First-principles data

Within DFT (PBEsol), Ru5Co3Al8 (Pmmm) is found to have a density of states within about 0.4 eV of the Fermi level of 0.613 states/eV per atom. Within HSE06@PBE, rhombohedral germanium telluride (biaxial ε∥ = +1.5%, (0001) plane) is found to have a computed smallest direct gap of 0.754 eV.